[r²SCAN+rVV10] Ga2Ni2Y (I4/mmm, no. 139): plasma frequency along the a axis = 4.84 eV, Drude plasma frequency for E ∥ b = 4.84 eV, ħω_p,c = 5.00 eV, maximum directional plasma frequency ωp,max = 5.00 eV
[r2SCAN] Hf3S6Tl (P-3m1, no. 164): plasma frequency along the a axis = 2.90 eV, Drude plasma frequency for E ∥ b = 2.90 eV, ħω_p,c = 0.17 eV